Calculated properties

| formula | case | functional | remark | initial-state O 1s core-level binding energy shift relative to the O average in the defect-free film [eV] | ΔEB(O 1s, initial state) with respect to the same site in the defect-free cell [eV] |
|---|---|---|---|---|---|
| InGaZnO4 in a low-density amorphous state at 4.75 g/cm³ | O atom (bonded to 3 In and 1 Zn; 3.66 Å from the defect) at an O vacancy holding two H (charge +2; as one H on metal and a hydroxyl; the missing O was bonded to 1 In, 1 Ga and 1 Zn; nearest metals Ga at 1.8 Å, In at 2.1 Å, Zn at 2.6 Å, Ga at 3.1 Å and Zn at 3.8 Å) | r2SCAN meta-GGA | not checked against measurements; a learned potential made the glass; without the cell's charged background, about 0.2 eV higher per unit of positive charge; with the core hole its sign may differ | 0.14 | 0.14 |